Simulation summary

OH-terminated amorphous SiO<sub>2</sub> (4.1 OH/nm²), reaction O-H* + SiMe3(OMe) → O-SiMe3* + MeOH (first ligand exchange), 1.45 nm² supercell / ωB97M-V//r2SCAN+rVV10 (remark: r2SCAN+rVV10 missed its lab check on barriers; one patch of a glass that a learned potential made) / E<sub>a</sub> (relative to the adsorbed state) 1.46 eV / saddle-point energy relative to the separated reactants 0.37 eV / barrier for the back reaction of the adsorbed products 1.25 eV / E<sub>a</sub>,overall incl. desorption (largest energy increase from any state to a later one) 1.46 eV
Si(111), with one CH3 on each top Si atom, etch step (*Si)3Si(CH3) + H2O(g) → (*Si)3Si(OH) + CH4(g) (H2O replacing CH3), 1.15 nm² supercell / HSE06-D3(BJ)//r2SCAN+rVV10 (remark: r2SCAN+rVV10 missed its lab check on barriers) / activation energy E<sub>a</sub>, referenced to the adsorbed state 2.85 eV / transition-state energy vs. reactants at infinite separation 2.75 eV / E<sub>TS</sub> − E<sub>products</sub>(ads) 3.69 eV / E<sub>a</sub>,overall (largest rise from any state to a later one, incl. desorption) 2.85 eV
amorphous Si<sub>3</sub>N<sub>4</sub> with surface densities of 4.3 NH<sub>2</sub> and 4.3 NH per nm², reaction N-H* + Ru(PhEt)(Et-chd) → N-Ru(Et-chd)(PhEt·H)* (Ru(PhEt)(Et-chd) = (1-ethyl-1,4-cyclohexadiene)(ethylbenzene)ruthenium) at a full inhibitor layer of acetylacetone (enol) (bound by Hacac + NH2* → C5H7O2* + NH3; 3.4 per nm²), surface cell area 1.16 nm² / optB88-vdW//r2SCAN+rVV10 (remark: not checked against measurements; crowded by its periodic images; from a constrained structure, not a true saddle; its edge-sharing tetrahedra may be unusually reactive; one patch of a glass that a learned potential made; the slab has a lower form) / activation energy E<sub>a</sub> referenced to the adsorbed state 8.24 eV
Cu<sub>2</sub>O(100) surface bearing 5.6 bridging OH groups per nm², representing the native oxide of copper, reaction [C4H9O3P]H* + MoCl5 → [C4H9O3P]MoCl4* + HCl at a full inhibitor layer of butylphosphonic acid (bound by BuPO3H2 + OH* → PC4H10O3* + H2O; 5.6 per nm²), surface cell area 1.43 nm² / r2SCAN+rVV10 (remark: not checked against measurements; from a constrained structure, not a true saddle; the adsorbed precursor is ionized, so this holds only at about one per cell) / activation energy E<sub>a</sub> referenced to the adsorbed state 4.78 eV
OH-terminated anatase TiO<sub>2</sub>(001) with 4.7 terminal OH groups per nm², reaction O-Ti(OiPr)3* + H2O → O-Ti(OH)(OiPr)2* + iPrOH (co-reactant's ligand exchange; following O-H* + Ti(OiPr)4 → O-Ti(OiPr)3* + iPrOH; the grafted Ti is bonded to one O and one OH of the surface), 1.28 nm² supercell / ωB97M-V//r2SCAN+rVV10 (remark: r2SCAN+rVV10 missed its lab check on barriers; a higher saddle may lie on the way; a lower path may exist; other bonds change too; the saddle covers only a later part of the step) / E<sub>a</sub> (relative to the adsorbed state) 0.54 eV / saddle-point energy relative to the separated reactants -0.03 eV / barrier for the back reaction of the adsorbed products 0.08 eV / E<sub>a</sub>,overall incl. desorption (largest energy increase from any state to a later one) 0.95 eV
a-Ta<sub>2</sub>O<sub>5</sub> with a surface OH coverage of 4.7 per nm², reaction O-H* + RuCpEt(CO)2 → O-RuEt(CO)2* + CpH (RuCpEt(CO)2 = dicarbonyl(cyclopentadienyl)(ethyl)ruthenium), surface cell area 1.27 nm² / ωB97M-V//r2SCAN+rVV10 (remark: r2SCAN+rVV10 missed its lab check on barriers; one patch of a glass that a learned potential made; the slab has a lower form) / activation energy E<sub>a</sub> referenced to the adsorbed state 1.89 eV / E<sub>TS</sub> − E(separated reactants) 0.69 eV
clean TiN(100) surface, reaction RuCp2 → C10H9Ru* + H* (by C-H scission, on the surface's metal atoms; RuCp2 = bis(cyclopentadienyl)ruthenium) at a full inhibitor layer of 3-hexyne (bound by hexyne → C6H9* + ½ H2; 2.8 per nm²), surface cell area 1.78 nm² / rev-vdW-DF2//r2SCAN+rVV10 (remark: not checked against measurements; a higher saddle may lie on the way; an unconfirmed saddle; its electronic state is in doubt) / activation energy E<sub>a</sub> referenced to the adsorbed state 2.99 eV
amorphous Al2O3 with 7.2 OH per nm², carrying the product of Ru(dmbd)(CO)3 → Ru(dmbd)(CO)2* + CO, reaction Ru(dmbd)(CO)2* + H2 → Ru(dmbd)(CO)(H2)* + CO (with the co-reactant's H-H bond parted), 1.11 nm² cell / HSE06-D3(BJ)//r2SCAN+rVV10 (remark: not checked against measurements; one patch of a glass that a learned potential made; the slab has a lower form) / activation energy E<sub>a</sub> referenced to the adsorbed state 1.64 eV / E<sub>TS</sub> − E(separated reactants) 1.52 eV / reaction energy from the separated reactants to the adsorbed products 0.97 eV / reaction energy including product desorption, relative to the separated reactants 1.34 eV / gaseous product desorption energy 0.37 eV
bare Pt(111) surface, reaction Mo(NtBu)2(NMe2)2 → Mo(NtBu)2(NMe2)* + NMe2* (Mo(NtBu)2(NMe2)2 = bis(tert-butylimido)bis(dimethylamido)molybdenum), surface cell area 1.07 nm² / rev-vdW-DF2//r2SCAN+rVV10 (remark: r2SCAN+rVV10 missed its lab check on barriers; its electronic state is in doubt; the saddle may be that of another motion) / activation energy E<sub>a</sub> referenced to the adsorbed state 0.38 eV / E<sub>TS</sub> − E(separated reactants) -2.59 eV
Si<sub>0.5</sub>Ge<sub>0.5</sub>(100)-(2×1) surface, each dimer atom capped by one F, etch step F2(g) → F (on a further Si) + F (on its neighbour Ge and a further Si), with the surface's Ge-Si parted (the first reaction of F2 near the Ge-Ge back bond of (*Ge)2GeF2; once the site has reacted with 1 F2), 1.22 nm² supercell / r2SCAN+rVV10 (remark: this method missed its lab check on barriers; another bond may react more easily; one random arrangement of the alloy; the saddle may be that of another motion) / activation energy E<sub>a</sub>, referenced to the adsorbed state 0.02 eV / transition-state energy vs. reactants at infinite separation -0.19 eV / energy barrier for the back reaction 5.70 eV / E<sub>a</sub>,overall (largest rise from any state to a later one) 0.02 eV
bare W(110) surface, reaction SiH4 → SiH3* + H* (dissociative adsorption), 1.13 nm² supercell / rev-vdW-DF2//r2SCAN+rVV10 (remark: r2SCAN+rVV10 missed its lab check on barriers) / E<sub>a</sub> (relative to the adsorbed state) 0.02 eV / saddle-point energy relative to the separated reactants -2.63 eV / activation energy for the back reaction 0.36 eV
amorphous HfO2 with 6.7 OH per nm², reaction C3H9Si* + H2O → C3H10OSi + H* at a full inhibitor layer of (diethylamino)trimethylsilane (bound by SiMe3(NEt2) + H* → SiC3H9* + C4H11N; 2.5 per nm²), 1.19 nm² cell / r2SCAN+rVV10 (remark: this method missed its lab check on layers' densities and losses; one patch of a glass that a learned potential made) / activation energy E<sub>a</sub> referenced to the adsorbed state 1.97 eV / E<sub>TS</sub> − E(separated reactants) 1.16 eV / reaction energy from the separated reactants to the adsorbed products -0.41 eV / reaction energy including product desorption, relative to the separated reactants 0.42 eV / gaseous product desorption energy 0.83 eV
otherwise hydrogen-covered germanium (001)-(2×1) surface, reaction SiHCl3(g) → SiHCl2* + Cl* (dissociative adsorption) at the two atoms of one dimer (bare Ge and bare Ge), 2.56 nm² supercell / HSE06-D3(BJ)//r2SCAN+rVV10 with a ωB97M-V cluster correction (remark: r2SCAN+rVV10 missed its lab check on barriers) / E<sub>a</sub> (relative to the adsorbed state) 0.47 eV / saddle-point energy relative to the separated reactants -0.04 eV / activation energy for the back reaction 1.73 eV / E<sub>a</sub>,overall (largest energy increase from any state to a later one) 0.47 eV
Au(111) with 3.4 Br per nm² on its terrace, etch step *AuBr + *Br → AuBr2(g) (the Au is an adatom, and takes Br from the terrace), 1.16 nm² cell / rev-vdW-DF2//r2SCAN+rVV10 (remark: not checked against measurements) / activation energy 0.02 eV / E<sub>TS</sub> − E<sub>products</sub>(ads) 0.52 eV
unpassivated, adsorbate-free Ge(001) surface, 2×1, reaction SiH4(g) → SiH3* + H* (dissociative adsorption; SiH3 goes to the Sn atom and H to the Ge atom) at the two atoms of one dimer (bare Ge and bare Sn), 2.56 nm² supercell / HSE06-D3(BJ)//r2SCAN+rVV10 (remark: r2SCAN+rVV10 missed its lab check on barriers; the saddle covers only part of the step) / E<sub>a</sub> (relative to the adsorbed state) 0.49 eV / saddle-point energy relative to the separated reactants 0.07 eV
bare Mo(110) surface, reaction RuO4 → Ru* + O* + O* + O* + O*, surface cell area 1.12 nm² / r2SCAN+rVV10 (remark: this method missed its lab check on barriers) / activation energy E<sub>a</sub> referenced to the adsorbed state 2.84 eV / E<sub>TS</sub> − E(separated reactants) -6.07 eV
hydroxylated rutile SnO2(110), with 4.7 terminal OH and 4.7 bridging OH per nm², reaction O-H* + SiMe3(NMe2) → O-SiMe3* + HNMe2 (SiMe3(NMe2) = (dimethylamino)trimethylsilane), surface cell area 1.29 nm² / HSE06-D3(BJ)//r2SCAN+rVV10 (remark: r2SCAN+rVV10 missed its lab check on barriers; a lower path may exist; a lower, reacted state exists; sensitive to the slab's thickness) / activation energy E<sub>a</sub> referenced to the adsorbed state 0.73 eV
fluorinated wurtzite ZnO(0001), with 5.6 bridging F per nm², etch step *ZnF + HF(g) → *ZnF-F + H (on 1 O) (HF splitting its H-F bond), at a site with one O that starts bonded to Zn at 1.93, Zn at 1.93, Zn at 1.93 and Zn at 1.98 Å, 1.08 nm² cell / RPBE//r2SCAN+rVV10 (remark: not checked against measurements; a barrierless path may exist; the polar slab has an unscreened field) / forward barrier from the adsorbed state 1.41 eV / relative TS energy (separated reactants = 0) 0.83 eV / energy barrier for the reverse reaction 0.65 eV
clean (10-10)-oriented GaN surface, reaction Sc (adatom) + Ga (top layer) → Sc (top layer) + Ga (adatom) (an adatom's exchange into the top layer), 1.32 nm² supercell / r2SCAN+rVV10 (remark: not checked against measurements) / activation energy 0.40 eV / activation energy for the back reaction 1.97 eV
HfF<sub>4</sub>(100) surface, ligand transfer F* + Al(CH3)3 → CH3* + AlF(CH3)2, which hands CH3 to a top Hf atom (originally bonded to 6 F), 1.52 nm² supercell / HSE06-D3(BJ)//r2SCAN+rVV10 (remark: r2SCAN+rVV10 missed its lab check on barriers; a higher saddle may lie on the way) / activation energy E<sub>a</sub>, referenced to the adsorbed state 0.18 eV / transition-state energy vs. reactants at infinite separation -1.23 eV / E<sub>TS</sub> − E<sub>products</sub>(ads) 0.43 eV / E<sub>a</sub>,overall (largest rise from any state to a later one, incl. desorption) 1.81 eV
otherwise H-covered 4H-SiC(000-1), reaction SiCl4(g) → SiCl3* + Cl* (dissociative adsorption) at two neighbouring top atoms (bare C and bare C), 0.98 nm² cell / r2SCAN+rVV10 (remark: this method missed its lab check on barriers; a spin crossing wasn't calculated) / E<sub>a</sub> (relative to the adsorbed state) 1.14 eV / saddle-point energy relative to the separated reactants 0.74 eV / activation energy for the back reaction 3.24 eV / E<sub>a</sub>,overall (largest energy increase from any state to a later one) 1.14 eV
amorphous WO3 with 4.1 OH per nm² (a model of tungsten's native oxide), reaction SiMe3(NMe2) → SiMe3* + NMe2* (SiMe3(NMe2) = (dimethylamino)trimethylsilane), 1.46 nm² cell / rev-vdW-DF2//r2SCAN+rVV10 (remark: r2SCAN+rVV10 missed its lab check on barriers; one patch of a glass that a learned potential made) / activation energy E<sub>a</sub> referenced to the adsorbed state 0.85 eV / E<sub>TS</sub> − E(separated reactants) 0.13 eV
Al(111) with 0.9 F per nm² on its terrace, etch step *AlF + *F → AlF2(g) (the Al is an adatom, and takes F from the terrace), 1.10 nm² cell / RPBE//r2SCAN+rVV10 (remark: not checked against measurements; the saddle may be that of another motion) / reaction barrier with respect to the path's starting point 0.05 eV / E<sub>TS</sub> − E<sub>products</sub>(ads) 0.47 eV
bare Ru(0001) surface, reaction [C2H3O2]* + MoO2Cl2 → Cl* + [C2H3O2]MoO2Cl* at a full inhibitor layer of acetic acid (bound by AcOH → C2H3O2* + ½ H2; 7.6 per nm²), surface cell area 1.57 nm² / rev-vdW-DF2//r2SCAN+rVV10 (remark: not checked against measurements; a lower path may exist; an unconfirmed saddle; the adsorbed precursor is ionized, so this holds only at about one per cell) / activation energy E<sub>a</sub> referenced to the adsorbed state 1.77 eV
hydroxylated monoclinic ZrO<sub>2</sub>(-111) with 4.5 bridging OH nm⁻², reaction O-H* + Mo(NtBu)2(NMe2)2 → O-Mo(NtBu)(NHtBu)(NMe2)2* (Mo(NtBu)2(NMe2)2 = bis(tert-butylimido)bis(dimethylamido)molybdenum), surface cell area 1.33 nm² / HSE06-D3(BJ)//r2SCAN+rVV10 (remark: r2SCAN+rVV10 missed its lab check on barriers; includes a rearrangement of the surface) / activation energy E<sub>a</sub> referenced to the adsorbed state 0.40 eV